DFT results

r2SCAN+rVV10 gives tetragonal double perovskite Cs$_2$AgAuCl$_6$ a distance to the convex hull of 0.0 meV/atom, a cohesive energy per atom of 3.02 eV per atom, a calculated density of 4.57 g/cm3 and a ΔH$_f$ (incl. SOC) of -1.386 eV per atom.
r²SCAN gives Sr2YbNbO6 (P21/c) (at 600 K) a size of cubic forces relative to harmonic forces in per cent for classical thermal motion of 22, a 100 × τ$_{4ph}$⁻¹/τ$_{total}$⁻¹ for heat-carrying modes of 16 and a percent of lattice heat conduction due to interband phonon tunneling of 35.
r2SCAN+rVV10 gives HgCdS2 (P-4m2) a Hg RMS displacement per axis at 298 K of 0.187 Å, a Cd RMS displacement per axis at 298 K of 0.146 Å and a S RMS displacement per axis at 298 K of 0.134 Å.
r²SCAN predicts that CeHf3O8 (P1) (remark: signs depend on the cell's orientation) has a piezoelectric strain tensor component d$_{21}$ of -2.5 pC/N, a piezoelectric strain tensor component d$_{22}$ of -3.0 pC/N, a piezoelectric strain tensor component d$_{23}$ of -1.7 pC/N, a piezoelectric strain tensor component d$_{24}$ of 10.2 pC/N, a piezoelectric strain tensor component d$_{25}$ of 7.1 pC/N and a piezoelectric strain tensor component d$_{26}$ of 8.5 pC/N.
r²SCAN gives Lu$_2$GeO$_5$ (P2$_1$/c) (at 300 K) a phonon frequency at which cumulative κ$_{lat}$ reaches 50% of the total of 42 1/cm and a phonon frequency at which cumulative κ$_{lat}$ reaches 90% of the total of 129 1/cm.
HSE06+SOC predicts that mobile electrons in Ba$_6$ZrS$_8$ (Fm$\bar{3}$m) has a maximum power factor per unit relaxation time (PF/τ) at 300 K of 11 ×10¹⁰ W/(m K² s), a maximum power factor per unit relaxation time (PF/τ) at 600 K of 28 ×10¹⁰ W/(m K² s) and a maximum power factor per unit relaxation time (PF/τ) at 900 K of 43 ×10¹⁰ W/(m K² s).
r²SCAN predicts that SnGe$_7$ (P$\bar{4}$3m) (at 300 K) has a Λ$_{median}$ of heat-carrying phonons of 310 nm, a κ-weighted median phonon speed of 2.6 km/s and a κ-weighted median phonon relaxation time of 110 ps.
r2SCAN+rVV10 and r2SCAN predicts that BaCaMgSb2 (Cmc21) (remark: signs depend on the cell's orientation) has a piezoelectric strain tensor component d$_{15}$ of 3.0 pC/N, a piezoelectric strain tensor component d$_{24}$ of 11.4 pC/N, a piezoelectric strain tensor component d$_{31}$ of -3.3 pC/N, a piezoelectric strain tensor component d$_{32}$ of 8.4 pC/N and a piezoelectric strain tensor component d$_{33}$ of -4.8 pC/N.